Computed values

Within DFT (r2SCAN), Zr3Ti [P63/mmc] is found to have an average interband dielectric loss factor ε″ over the 800–2500 nm band of 46.

Pd9Ga2Sb [P4/mmm] was studied in DFT (r2SCAN), where its average interband dielectric loss factor ε″ over the 800–2500 nm band equals 42.

Within DFT (r2SCAN), La3RuAg2 [P2/m] is found to have an average interband dielectric loss factor ε″ over the 800–2500 nm band of 28.

ZrPtIn5 [P4/mmm] was studied in DFT (r2SCAN), where its average interband dielectric loss factor ε″ over the 800–2500 nm band equals 34.

Within DFT (r2SCAN), SrNiSi3 [I4mm] is found to have an average interband dielectric loss factor ε″ over the 800–2500 nm band of 33.

Within DFT (r2SCAN), Pd3Se8 [R-3] is found to have an average interband dielectric loss factor ε″ over the 800–2500 nm band of 21.

Within r2SCAN+rVV10, Ba2BiSb2 [Immm] is found to have an average interband dielectric loss factor ε″ over the 800–2500 nm band of 10.

Within DFT (r2SCAN), ZrPd6Te [P4/mmm] is found to have an average interband dielectric loss factor ε″ over the 800–2500 nm band of 28.

Rh3IrIn4 [P4/mmm] was studied in DFT (r2SCAN), where its average interband dielectric loss factor ε″ over the 800–2500 nm band equals 17.

Within DFT (r2SCAN), Nb2VRu5B2 [P4/mbm] is found to have an average interband dielectric loss factor ε″ over the 800–2500 nm band of 18.

Within DFT (r2SCAN), IrGe2 [Cmce] is found to have an average interband dielectric loss factor ε″ over the 800–2500 nm band of 23.

YZr2Ga9 [P4/mmm] was studied in DFT (r2SCAN), where its average interband dielectric loss factor ε″ over the 800–2500 nm band equals 40.